Simulation summary

## interstitial H in amorphous InGaZnO4, charge -1, as a hydroxyl whose O is bonded to Zn at 1.99 Å, Zn at 2.00 Å, In at 2.32 Å, with the next O 2.23 Å from H
r²SCAN results
remark: a learned potential made the glass; this method's wavenumbers just missed their lab check
harmonic O–H bond-stretching wavenumber: 3636 1/cm
d(O–H): 0.972 angstrom
net charge on H by Bader partitioning: 0.58 e